First-principles data

- spinel Co₂ZnO₄, ion: Cu, by: interstitial: the learned potential PET-MAD (on structures that it relaxed and DFT didn't) Cu interstitial migration barrier (MLIP) 0.34 eV, MLFF-predicted migration energy Em for 3D diffusion of Cu_i 0.34 eV
- Cd2Sb2O7 (space group Fd-3m), ion: Cu, by: interstitial: the learned potential PET-MAD (on structures that it relaxed and DFT didn't) Cu interstitial migration barrier (MLIP) 2.29 eV, MLFF-predicted migration energy Em for 3D diffusion of Cu_i 2.29 eV
- GaAl₃O₆ (gallium aluminum oxide) (space group R3), ion: Cu, by: interstitial: the learned potential PET-MAD (on structures that it relaxed and DFT didn't) Cu interstitial migration barrier (MLIP) 0.99 eV, MLFF-predicted migration energy Em for 3D diffusion of Cu_i 2.84 eV
- TlCu4Se3 (space group P4/mmm), ion: Cu, by: interstitial: the learned potential PET-MAD (on structures that it relaxed and DFT didn't) Cu interstitial migration barrier (MLIP) 0.16 eV, MLFF-predicted migration energy Em for 3D diffusion of Cu_i 0.72 eV
- rhombohedral HoOF, ion: Cu, by: interstitial: the learned potential PET-OMat (on structures that it relaxed and DFT didn't) Cu interstitial migration barrier (MLIP) 2.10 eV, MLFF-predicted migration energy Em for 3D diffusion of Cu_i 2.35 eV
- orthorhombic perovskite HfSrO₃ (space group Pnma), ion: Cu, by: interstitial: the learned potential PET-MAD (on structures that it relaxed and DFT didn't) Cu interstitial migration barrier (MLIP) 0.95 eV, MLFF-predicted migration energy Em for 3D diffusion of Cu_i 1.46 eV
- Ca2BeGe2O7 (space group P-421m), ion: Cu, by: interstitial: the learned potential PET-MAD (on structures that it relaxed and DFT didn't) Cu interstitial migration barrier (MLIP) 2.37 eV, MLFF-predicted migration energy Em for 3D diffusion of Cu_i 2.42 eV